Calculated properties

disilicon dinitride oxide (Si2N2O) [Cmc2_1], Si vacancy neighboring F substituting for O (VSi–FO), charge -2, spin 1/2, about C1 symmetry, nucleus: N with 2 Si at 1.68 Å, with the most spin by r2SCAN on HSE06 geometries (remark: in a test radical the isotropic part was over 25% off the all-electron value) => isotropic hyperfine parameter A_iso of ¹⁴N 70.2 MHz, ¹⁴N anisotropic hyperfine constant b (A∥ = a + 2b) 35.1 MHz
4H-SiC(0001), with one OH on each top Si atom, ordered monolayer of the aminosilane C22H49NSi (O-H* + R-SiMe2(NMe2) → O-SiMe2R* + HNMe2, R = octadecyl), 2.04 × 10¹⁴ molecules/cm², 1 per cell by rev-vdW-DF2 (remark: this kind of calculation missed its lab check; on the hexagonally stacked one of this polytype's two terraces; such tilts were far too large) => chain tilt angle from the surface normal 66 degrees
Hf3Ge2 [P4/mbm], r2SCAN-optimized geometry by HSE06 + Boltzmann transport with a constant relaxation time (remark: the same calculation in r2SCAN missed its lab check on Hall coefficients for a constant mean free path; a component's sign depends on the scattering that is assumed) => ordinary Hall coefficient for B ∥ a and ω_cτ ≪ 1 at 295 K (R_H < 0 for electrons) -0.091 ×10⁻¹⁰ m³/C, low-field ordinary R_H (295 K, H ∥ c) 4.74 ×10⁻¹⁰ m³/C, ordinary Hall effect (OHE) coefficient averaged over orientations at 295 K (weak field, negative for electrons) 1.52 ×10⁻¹⁰ m³/C
adlayer of MoCp on Mo/Si-terminated tetragonal MoSi2(110), in-plane cell area 1.25 nm² by rev-vdW-DF2 => eΦ at an adsorbate coverage of 0.8 per nm² 4.11 eV, average Bader charge per adsorbate at a coverage of 0.8 nm⁻² 0.17 e, eΦ at an adsorbate coverage of 2.4 per nm² 3.71 eV, average Bader charge per adsorbate at a coverage of 2.4 nm⁻² 0.02 e, eΦ at an adsorbate coverage of 4.8 per nm² 3.66 eV, average Bader charge per adsorbate at a coverage of 4.8 nm⁻² 0.00 e
V_O defect in the interface region of a-HfO2 on a-InGa3Zn2O8, 4.0 Å from interface 2 in a-InGa3Zn2O8, coordinated by 1 Ga and 3 In by HSE06 (remark: one site in one model; the defect moves or rebonds away from this site; this method missed its lab check) => isotropic In-115 hyperfine coupling constant of the atom with the largest spin density, charge state +1 4372.2 MHz
metathesis reaction InCl3(g) + SiH3N(CH3)2(g) → In(N(CH3)2)Cl2(g) + SiH3Cl(g) by collision-limit rate theory on ωB97M-V//ωB97X-D3(BJ) (remark: not checked against measurements; no saddle was found, and the real rate may be far lower; the pair may be trapped as a complex) => common logarithm of an upper bound on the second-order rate coefficient in cm³ molecule⁻¹ s⁻¹ at 100 °C in the infinite-pressure limit -16.5, common logarithm of an upper bound on the second-order rate coefficient in cm³ molecule⁻¹ s⁻¹ at 200 °C in the infinite-pressure limit -15.1, common logarithm of an upper bound on the second-order rate coefficient in cm³ molecule⁻¹ s⁻¹ at 300 °C in the infinite-pressure limit -14.2, common logarithm of an upper bound on the second-order rate coefficient in cm³ molecule⁻¹ s⁻¹ at 400 °C in the infinite-pressure limit -13.5
monoclinic HfO2(-111) hydroxylated to 2.3 bridged and 2.3 terminal OH groups/nm², surface Hf atom (bonded to 7 O, and to Cl of the adsorbate; 2.0 Å below the adsorbate-free surface's top heavy atom) beside intact adsorbed Si2Cl6, coverage = 0.76/nm2 by r2SCAN ΔSCF on r2SCAN+rVV10 geometries (remark: its lab check passed, but had no case like this; partly dissociated, with a bond stretched by over 18%; its calibration, in a metal, may not carry over; at best metastable, as a reacted form is lower; less sure for a transition metal in a compound) => Hf 4f7/2 binding energy (referenced to the vacuum level of the adsorbate-free surface, calibrated to one measured line) 21.58 eV
initially clean GaN(10-10) with 4.1 adsorbed HCl molecules per nm², surface area of 0.99 nm² per cell by r2SCAN+rVV10 (remark: from a provisional projection) => back-bond strength as mean ICOHP before modification, N–Ga bonds that stay intact at surface N bonding to 1 added H -7.05 eV, average N-Ga back-bond ICOHP after surface modification (unbroken bonds, surface N with 1 added H) -5.62 eV
β-Ga2O3 (C2/m) with substitutional Se_O at a concentration of 1.6×10²¹ cm⁻³ (2.78% of O sites), periodic array of neutral dopants, site beside 3 Ga (1 of them tetrahedral), at the undoped r2SCAN lattice, no spin-orbit coupling by LAK on r2SCAN geometries (remark: not checked against measurements) => calculated mean energy of the Se p level in the gap (above the valence band edge) 0.73 eV, calculated bottom of the Se p level in the gap (above the valence band edge) 0.24 eV, calculated top of the Se p level in the gap (above the valence band edge) 0.89 eV, occupation of the in-gap Se p state 100 %, share on Se of the Se p level in the gap 35 %
(001)-oriented ferroelectric BaTiO3 film (P4mm) sandwiched between short-circuited TiC(001) electrodes, 16 cation planes thick, ending in TiO2 below and BaO above, rock-salt TiC strained to fit the film, abrupt single-domain model, polarized toward the top interface, planes counted from the interface that the polarization points away from by r2SCAN+rVV10 (remark: not checked against measurements; the electrode is strained by up to 8.2%) => avg. cation Bader charge, cation plane no. 13 2.29 e, avg. cation Bader charge, cation plane no. 14 1.56 e, avg. cation Bader charge, cation plane no. 15 2.27 e, avg. cation Bader charge, cation plane no. 16 1.53 e
Ru(PF3)3* dissociation to Ru(PF3)2* + PF3* over the Ru/Si-terminated CsCl-type RuSi(110) slab by optB88-vdW//rev-vdW-DF2 (remark: this method puts whole depositions too far uphill) => reaction energy with each species adsorbed separately 0.09 eV
elementary step SiHCH3* + * → CH3* + SiH* on Ni(111) by RPBE//rev-vdW-DF2 => energy barrier for the surface reaction from the adsorbed initial state 1.22 eV
the gas-phase dissociative ionization e⁻ + SnCl2(CO) → SnCl(CO)⁺ + Cl + 2 e⁻ by PBE0-D3(BJ)//ωB97X-D3(BJ) (remark: not checked against measurements) => thermochemical threshold E_th(0 K) 10.78 eV
bare Ru(0001) versus methylated amorphous SiO2 (a model of SiOCH), with 2.8 Si-CH3 and 1.4 OH per nm², initial uptake of bis(ethylcyclopentadienyl)ruthenium after the inhibitor methoxytrimethylsilane (100 Pa; a full layer wherever it stays), precursor pressure at the surface 10 Pa by transition-state theory on r2SCAN+rVV10 (no better than guessing on published processes) (remark: this method missed its lab check on sticking probabilities; first steps on ideal surfaces, not a film's selectivity; one patch of a glass that a learned potential made; the slab may have a lower form; this approach missed its lab check on selectivity; uptake on Ru(0001) is rough; uptake on SiOCH may be too high) => log10(R_Ru(0001)/R_SiOCH) for uptake at 250 °C 9.1, log10(R_Ru(0001)/R_SiOCH) for uptake at 350 °C 6.8
siloxane-bridged α-quartz SiO2(0001) with 1.4 HF/nm² adsorbed on the bare surface, surface area of 1.44 nm² per cell by HSE06//r2SCAN+rVV10 (remark: a rebuilt layer, which a real surface needn't reach) => energy of the highest occupied electronic state in the slab's upper half, with the vacuum level at zero -9.49 eV, lowest unoccupied eigenvalue of the upper half of the slab, aligned to the vacuum level -1.46 eV
amorphous hydrogenated silicon carbonitride (a-SiCN:H) containing 39 at.% hydrogen (Si36N22C28H54 model), reaction Si-H + HBr → Si-Br + H2 of one molecule with one Si-H bond, for the bond with the lowest-energy transition state found by rev-vdW-DF2 on r2SCAN+rVV10 geometries (remark: barely checked against measurements; the glass is a bond-switching model; probably about 0.2 eV too low, to judge by coupled cluster on molecules) => barrier height from the molecule's lowest-energy configuration adjacent to the bond 0.66 eV
hexagonal La2O3 [P-3m1], vacancy of La, net spin 1 μB at charge 0 and 0 μB at charge -1, in a metastable form at charge -1 by HSE06 (remark: the same atoms are lower as another defect; the host also self-traps holes; from an extrapolated curve; such barriers missed their lab check, and real ones can be far lower) => ΔE_b for hole capture, q = -1 (classical, from potential energy curves along the configuration coordinate) 0.01 eV, Marcus barrier height for hole trapping at the defect with charge -1 0.02 eV
alpha-Al2O3 [R-3c], C on Al's site next to a vacancy of Al, charge +2, spin 2, about C1 symmetry, nucleus: Al with 6 O at 1.89 to 1.94 Å, part of the defect, 3.69 Å from the atom with the most spin by PBEsol on HSE06 geometries (remark: the ground state is unsure) => quadrupole coupling constant C_Q(²⁷Al) 3.40 MHz, net unpaired spin inside the atomic Voronoi polyhedron 0.000 electrons
gas-phase DEA channel In(SH)2 + e⁻ → In(SH)⁻ + SH by CCSD(T)//ωB97X-D3(BJ) (remark: not checked against measurements) => thermochemical threshold E_th(0 K) 0.87 eV
Si4O5N2 on (001) silicon, Si dangling bond (backed by three Si, a centre of the Pb family) near the interface, 0.9 Å into the Si from interface 1, total charge 0, reaction: Si• + HF → Si-F + H by HISS (remark: one path at one site in one model; a route with other bond changes is lower; the released atom ends up bonded, not free; an end point may not be fully relaxed; more than one step, with one saddle converged; the path dips below its start; not checked against measurements) => forward activation energy 0.89 eV
BaAlGeF [P4/nmm], r2SCAN-optimized geometry by PBEsol + Boltzmann transport with a constant mean free path (remark: not checked against measurements) => [ρ(B) − ρ(0)]/ρ(0) (orbital, B ⊥ J, mean of three axes, Bλ = 100 T nm) 6.3 %, [ρ(B) − ρ(0)]/ρ(0) (orbital, B ⊥ J, mean of three axes, Bλ = 1000 T nm) 180 %, longitudinal orbital magnetoresistance Δρ/ρ at Bℓ = 100 T nm, averaged over three axes 4.7 %, longitudinal orbital magnetoresistance Δρ/ρ at Bℓ = 1000 T nm, averaged over three axes 39 %
decomposition of *HCOOH to *HCO and *OH on CH2CHCH2-modified Rh(111) (CH2CHCH2 coverage 3.0 nm⁻²), in-plane cell area 1.01 nm² by harmonic transition-state theory on rev-vdW-DF2 (remark: this method missed its lab check on clean surfaces' barriers; any barrier to entering the layer is left out) => common logarithm of the reaction probability per surface collision from the gas phase at 300 °C, layer blocking not included -1.9
Zn/Si co-substituted wurtzite AlN with cation-site fractions of 8.33% Zn and 8.33% Si, 0 GPa, Al40Zn4Si4N48 quasirandom supercell, single configuration, one polar domain by r2SCAN (remark: the same calculation in r2SCAN+rVV10 missed its lab check) => piezo coefficient d33 4.6 pm/V, piezo coefficient d31 -2.0 pm/V, piezo coefficient d15 -2.5 pm/V, thin-film piezoelectric coefficient d33,f along c, substrate-clamped 3.54 pm/V
Ru2Al3 [I4/mmm], N trapped at a vacancy of Al, the lowest of the inequivalent Al sites, N next to 1 Al and 4 Ru, including the vacancy's formation, N taken from N2 gas, removed Al referred to the pure element by RPBE on rescaled r2SCAN geometries (remark: not checked against measurements) => energy of solution ΔE_sol (ZPE not included) 3.10 eV, zero-point-corrected dissolution energy (zero-point term from r²SCAN) 3.12 eV
pristine Ru(0001), HfCl4 adsorbed on a full inhibitor layer of butanethiol (bound by BuSH → C4H9S* + ½ H2; 5.7 per nm²), 1.57 nm² periodic slab, gas held at 10 Pa by transition-state theory on optB88-vdW//r2SCAN+rVV10 (remark: not checked against measurements; with estimated vibrations) => log10(equilibrium coverage) of the molecularly adsorbed species at 250 °C, as a fraction of sites and with reactions neglected -8.9
gaseous Zn(CH3O)Cl by ωB97X-D3(BJ) => μ_tot 1.61 D
Si(110) with a monolayer of H (one on each outermost Si atom), etch step (*Si)(*SiH)2SiH + H2(g) → (*Si)(*SiH)SiH2 + *SiH2 (H2 breaking the Si-Si chain bond), simulation cell of 1.25 nm² by RPBE//r2SCAN+rVV10 (remark: r2SCAN+rVV10 missed its lab check on barriers) => intrinsic activation barrier (referenced to the adsorbed reactants) 3.02 eV, transition-state energy relative to the separated reactants 3.04 eV, energy barrier for the reverse reaction 1.89 eV
Sr/Zr co-substituted wurtzite AlN with cation-site fractions of 25% Sr and 25% Zr, 0 GPa, Al24Sr12Zr12N48 quasirandom supercell, single configuration by r2SCAN+rVV10 => effective CN of Al 3.8, average first-shell bond length of Al 1.915 Å, effective CN of Sr 4.3, average first-shell bond length of Sr 2.504 Å, effective CN of Zr 3.8, average first-shell bond length of Zr 2.079 Å
CH3NHCH2(ads) on Mo(110) by rev-vdW-DF2 (remark: this method missed its lab check) => ΔE_form with CH4, NH3 and H2 gases as the energy reference 0.63 eV
Cu2Al3 [P-3m1], Al-on-Cu antisite defect (AlCu) by PBEsol + dilute-defect thermodynamics (remark: not checked against measurements) => effective formation energy at 300 °C in the stoichiometric crystal 1.44 eV, apparent activation energy of defect formation at 300 °C for a 0.2 at.% Al excess 1.38 eV, apparent activation energy of defect formation at 300 °C for a 0.2 at.% Cu excess 1.49 eV
alpha-elemental iron, vacancy (VFe), in the lowest-energy configuration along its migration path by PBEsol (remark: the same calculation in RPBE missed its lab check) => one third of the trace of the isotropic elastic dipole tensor, Tr(P)/3 (positive if the defect expands the lattice) -6.0 eV
amorphous InGaZnO_x (In/Ga/Zn molar ratio 1/3/2), 11 non-hydroxyl O atoms (those within 4 Å of the defect) at interstitial H (charge +1; as a hydroxyl; nearest metals Ga at 2.3 Å, Zn at 2.4 Å, Zn at 2.7 Å, Zn at 2.7 Å and Ga at 3.2 Å) by r2SCAN (remark: not checked against measurements; a learned potential made the glass; without the cell's charged background, about 0.2 eV higher per unit of positive charge) => average defect-induced change in the initial-state O 1s binding energy of the same atoms 0.16 eV